Nb (niobium) (Im-3m, #229), freestanding [100]-oriented nanowire, 1.06 nm in diameter,, 16 atoms/cell, 300 K, I ∥ wire axis; RPBE on rescaled r2SCAN geometries (remark: not checked against measurements; the k-mesh may miscount a channel; run without spin, though it may be magnetic); ballistic conductance at E − E_F = -0.2 eV: 11.0 G₀; ballistic conductance at E − E_F = -0.1 eV: 10.1 G₀; ballistic conductance at E − E_F = +0.1 eV: 13.2 G₀; ballistic conductance at E − E_F = +0.2 eV: 17.5 G₀
reaction cyclo[CH(SiCl2)CHCHCHCH]* → cyclo[CH(SiCl)CHCHCHCH]* + Cl* on Si-terminated ZrSi2(021) (axes c < a < b); harmonic transition-state theory on rev-vdW-DF2 (remark: this method missed its lab check on barriers); log10 k_fwd (s⁻¹) at 200 °C: 6.8; log10 k_fwd (s⁻¹) at 300 °C: 8.1; log10 k_fwd (s⁻¹) at 400 °C: 9.0; log10 of the site-normalized backward rate constant in s⁻¹ at unit coverages, 300 °C: 3.2
4H-SiC (P63mc), P on Si's site next to interstitial N, 4H polytype, charge 0, Cs symmetry, local vibrational mode: the 3rd highest of 3, mostly of atoms other than the defect's N and P, in a phonon gap; DFT-r2SCAN (remark: its lab check passed, but had no case like this); harmonic wavenumber shift on replacing ¹²C with ¹³C at a neighboring site 1.82 Å from the defect P atom: -8.5 1/cm
amorphous Ga-Zn oxide (Ga:Zn = 1:2), Zn atom (neighbours O at 1.90, 1.97, 2.01 and 2.07 Å; nearest metal Ga at 2.74 Å; 2.32 Å from the defect) at interstitial H (charge 0; as H on metal; nearest metals Zn at 1.8 Å, Zn at 2.3 Å, Zn at 2.4 Å, Ga at 2.7 Å and Ga at 2.8 Å); DFT-r2SCAN (remark: a learned potential made the glass; the structure isn't a minimum in HSE06; this form is never the stable one in HSE06); N_s↑ − N_s↓ in the atom's PAW sphere: -0.003 electrons; p contribution to the atom's net spin in its projector augmented-wave (PAW) sphere: -0.002 electrons; n_d↑ − n_d↓ in the atom's PAW sphere: 0.008 electrons